First-principles data

[HSE06 hybrid DFT] Ti2Sn (P63/mmc), Mg substituting for Sn, 1 in 12: D(E) averaged from about 0.4 eV below to about 0.4 eV above E_F = 0.483 states/eV per atom
[DFT (PBEsol)] LiAlSe2 (I-42d, No. 122), (110)-oriented surface, 4.1 Å thick layer: EA = 3.14 eV
[HSE06 hybrid DFT] Li2BaSiSSe3 (Cm), Cl substituting for Se (site 1 of 2), 1 in 12: cell length a = 8.379 angstrom, unit cell dimension b = 9.704 angstrom, unit-cell parameter c = 6.263 angstrom, mean nearest-neighbor distance d_NN of the dopant site = 2.572 angstrom, relative change in volume per atom = 0.845 %
[HSE06 hybrid DFT] Cd3Zn2Se3TeS (Cm, No. 8): ΔE_f = -0.73 eV atom⁻¹